When the Ag2CrTe4 (101) surface (space group Imma) (terminated by half a layer of Cr over Ag) is calculated with r2SCAN+rVV10, the local magnetic moment of the topmost Cr atoms is 2.35 Bohr magnetons.
We ran DFT (r2SCAN) on the (10-11) surface of kagome FeSn (space group P6/mmm) (ending in half a plane of Fe over Sn) and found that its local magnetic moment of the topmost Fe atoms is 2.95 Bohr magnetons.
We ran DFT (r2SCAN) on the NiCu (01-12) surface (space group R-3m) (terminated by 0.5 Cu (out of NiCu) over NiCu0.5 (out of NiCu) and NiCu) and found that its local magnetic moment of the topmost Ni atoms is 0.82 Bohr magnetons.
We ran DFT (r2SCAN) on the (01-12) surface of MgIrF6 (space group R-3) (ending in half a plane of F over 2 F and MgIr) and found that its local magnetic moment of the topmost Ir atoms is 0.49 Bohr magnetons.
We ran r2SCAN+rVV10 on the LaScSb (001) surface (space group I4/mmm) (terminated by La over Sb) and found that its local magnetic moment of the topmost La atoms is 0.24 Bohr magnetons and its local magnetic moment of the topmost Sc atoms is 0.67 Bohr magnetons.
We ran DFT (r2SCAN) on the (310) surface of FeNi2 (space group C2/m) (ending in FeNi2 over FeNi2) and found that its local magnetic moment of the topmost Fe atoms is 3.22 Bohr magnetons and its local magnetic moment of the topmost Ni atoms is 0.83 Bohr magnetons.
We ran DFT (r2SCAN) on the CaLa5In3 (10-11) surface (space group P-62m) (terminated by half a layer of LaIn over La and La) and found that its local magnetic moment of the topmost La atoms is 0.10 Bohr magnetons.
When the V2P4S13 (001) surface (space group P-1) (terminated by S over S) is calculated with r2SCAN+rVV10, the local magnetic moment of the topmost V atoms is 1.63 Bohr magnetons.
We ran DFT (r2SCAN) on the (100) surface of BaCaCuO3 (space group C2/m) (ending in BaCaO2 over Cu2O2) and found that its local magnetic moment of the topmost Cu atoms is 0.42 Bohr magnetons.
When the Mg2NiO3 (103) surface (space group Immm) (terminated by Mg2NiO3 over Mg2NiO3) is calculated with r2SCAN+U, the local magnetic moment of the topmost Ni atoms is 1.66 Bohr magnetons.
We ran DFT (r2SCAN) on the Zr3Fe (20-1) surface (space group C2/m) (terminated by Zr over ZrFe) and found that its local magnetic moment of the topmost Fe atoms is 0.96 Bohr magnetons.
We ran r2SCAN+U on the SrV3O8 (101) surface (space group C2/m) (terminated by 2 O over 2 O and V) and found that its local magnetic moment of the topmost V atoms is 0.04 Bohr magnetons.